First-principles data

1. In2Mg2O5 (#194): PBEsol bulk modulus 137 GPa
2. InCa5 (#12): PET-OMat-S (machine-learned potential) bulk modulus 19 GPa
3. SnHf4BN4 (#87): MACE-MPA-0 (machine-learned potential) bulk modulus 164 GPa
4. PbTiScN (#164): HSE06 bulk modulus 124 GPa
5. Pd9MnTa2 (#123): r2SCAN bulk modulus 198 GPa
6. Ag3Pt (#194), initial space group P63/mmc: PET-OMAD-S (machine-learned potential) bulk modulus 126 GPa
7. Lu2GeSe (R-3m), on the lattice of Lu2SiSe: PBEsol bulk modulus 79 GPa
8. BaAu2SiSe4 (I222): PBEsol bulk modulus 33 GPa